First-principles data

Co3SeSn2Te (R3m) by r2SCAN+rVV10 → N(E) within ~0.2 eV of EF 0.452 states/eV per atom, spin polarization around the Fermi energy -25.37 %, highest spin moment of any atom 1.287 μ_B
gray antimony (Sb) by PBE+D3(BJ) → N(E) within ~0.2 eV of EF 0.072 states/eV per atom
NiAl (C2/m), -2% isotropic strain within the (010) plane by r2SCAN → N(E) within ~0.2 eV of EF 0.469 states/eV per atom, energy difference ΔE with respect to the unstrained lattice 8.859 meV atom⁻¹, average in-plane normal stress (+ tensile, − compressive) -5.720 GPa
GaB3N2As2 (Cm) by PBE+D3(BJ) → N(E) within ~0.2 eV of EF 0.143 states/eV per atom